Calculated properties

Formula & Space group & System & Theory & Remark & Result & lab value \\
\hline
W$_2$Mo$_2$Al$_3$Pt & No. 35 & using the W$_2$Mo$_2$Ir$_3$Pt cell parameters & DFT-LDA & - & electronic DOS in a window of about ±0.2 eV centered on the Fermi energy 0.593 states/eV per atom & - \\
Zr$_4$In & No. 87 & - & HSE & - & volume 22.8 Å³ per atom & - \\
AuCuAl & P3m1 & - & GGA-PBEsol & - & electronic DOS in a window of about ±0.2 eV centered on the Fermi energy 0.249 states/eV per atom; average Fermi velocity 10.16 10⁵ m/s; ħω_p (directional average) 7.435 eV; intraband plasma energy for polarisation parallel to the basal plane 7.815 eV; ω$_p$ ∥ c 6.611 eV; orientationally averaged ρλ figure of merit 9.927 10⁻¹⁶ Ω m² & - \\
SbGaN$_2$ & No. 160 & - & GGA-PBEsol & - & computed band-gap energy 0.00 eV & - \\
ordered CsPbICl$_{1.5}$Br$_{0.5}$ & No. 38 & - & HSE & - & computed band-gap energy 2.34 eV & - \\
Bi$_2$S$_3$ & No. 114 & - & GGA-PBEsol & doubtful & ε$_∞$ (isotropic average) 12.65; static refractive index n(0) averaged over directions 3.557 & Bi2S3 (orthorhombic, Pnma): electronic permittivity 10.9 \\
ordered Zr$_{0.5}$Ti$_{0.5}$Te$_2$ & No. 10 & - & BEEF-vdW & without LO-TO splitting & top zone-centre optical mode 232 cm⁻¹ & - \\
Hf$_2$PtAl$_3$ & No. 65 & - & r²SCAN & - & electronic DOS in a window of about ±0.2 eV centered on the Fermi energy 0.471 states/eV per atom & - \\